Computed values

At the HSE06 level, In at the Sn position complexed with Al at the Sn position in cassiterite (SnO2) (charge -1, spin 1/2, about Cs symmetry, nucleus: O with 1 Al at 2.06 Å, 1 Sn at 2.18 Å and 1 In at 2.31 Å, with the most spin) shows a net p spin on the atom (in its PAW sphere) of 0.713 electrons.

At the HSE06 level, N at the O position complexed with N at the O position in MgO (charge -1, spin 1/2, about D2h symmetry, nucleus: N with 6 Mg at 2.09 to 2.12 Å, part of the defect and with the most spin, mean of 2 alike) shows a net p spin on the atom (in its PAW sphere) of 0.303 electrons.

According to HSE06, Mn at the Si position in sinoite (Si2N2O) (charge 0, spin 3/2, about C1 symmetry, nucleus: O with 1 Si at 1.62 Å and 1 Mn at 1.77 Å, 1.77 Å from the atom with the most spin) has a net p spin on the atom (in its PAW sphere) of 0.053 electrons.

At the HSE06 level, a vacant Al site complexed with Mg at the Al position in θ-Al2O3 (space group C2/m, No. 12) (charge -1, spin 3/2, on the Al site with 4 O at a mean 1.77 Å and the Al site with 6 O at a mean 1.93 Å, about Cs symmetry, nucleus: O with 2 Al at 1.90 Å, with the most spin) (remark: the ground state is unsure) shows a net p spin on the atom (in its PAW sphere) of 0.714 electrons.

According to HSE06, Si at the B position complexed with Mg at the B position in h-BN (at the measured lattice, charge +1, spin 1/2, about C1 symmetry, nucleus: N with 2 B at 1.43 to 1.44 Å and 1 Mg at 2.00 Å, with the most spin) has a net p spin on the atom (in its PAW sphere) of 0.478 electrons.

At the HSE06 level, Hg at the Ga position in beta-Ga2O3 (space group C2/m, No. 12) (charge 0, spin 1/2, on the Ga site with 6 O at a mean 2.00 Å, about C1 symmetry, nucleus: O with 2 Ga at 1.82 Å and 1 Hg at 2.10 Å, 2.1 Å from the atom with the most spin) shows a net p spin on the atom (in its PAW sphere) of 0.115 electrons.

According to HSE06, Pt at the Ga position in GaN (charge +1, spin 1, about Cs symmetry, nucleus: N with 3 Ga at 1.94 to 1.99 Å and 1 Pt at 2.03 Å, 2.03 Å from the atom with the most spin, mean of 2 alike) (remark: the ground state is unsure) has a net p spin on the atom (in its PAW sphere) of 0.161 electrons.

According to HSE06, vanadium at the Ti position in tetragonal TiSrO3 (space group I4/mcm, No. 140) (charge -1, spin 1, about C1 symmetry, nucleus: O with 1 Ti at 1.88 Å, 1 V at 1.99 Å and 3 Sr at 2.66 to 2.76 Å, 1.99 Å from the atom with the most spin, mean of 2 alike) (remark: some of the distortion may be the host's own) has a net p spin on the atom (in its PAW sphere) of -0.010 electrons.

At the HSE06 level, F on O's site next to P on Si's site in ZrSiO4 (space group I41/amd) (charge +1, spin 1/2, about Cs symmetry, nucleus: O with 1 P at 1.54 Å and 2 Zr at 2.22 to 2.41 Å, 1.54 Å from the atom with the most spin, mean of 2 alike) (remark: this charge is never the stable one) shows a net p spin on the atom (in its PAW sphere) of 0.071 electrons.

At the HSE06 level, Ta at the Zr position complexed with Al at the Zr position in monoclinic ZrO2 (space group P2_1/c, No. 14) (charge +1, spin 1/2, about C1 symmetry, nucleus: O with 3 Zr at 2.04 to 2.19 Å, 2.78 Å from the atom with the most spin) (remark: a lower, rearranged state exists) shows a net p spin on the atom (in its PAW sphere) of 0.034 electrons.

At the HSE06 level, Hf on In's site next to a vacancy of In in bixbyite In2O3 (space group Ia-3) (charge -1, spin 1/2, on the In site with 6 O at a mean 2.18 Å and the In site with 6 O at a mean 2.19 Å, about C1 symmetry, nucleus: O with 3 In at 2.16 to 2.30 Å, with the most spin) (remark: this charge is never the stable one) shows a net p spin on the atom (in its PAW sphere) of 0.704 electrons.

According to HSE06, Zr at the Hf position complexed with Y at the Hf position in m-HfO2 (charge +1, spin 1, about C1 symmetry, nucleus: O with 2 Hf at 2.10 to 2.12 Å, 1 Y at 2.25 Å and 1 O at 2.27 Å, 2.65 Å from the atom with the most spin) has a net p spin on the atom (in its PAW sphere) of 0.413 electrons.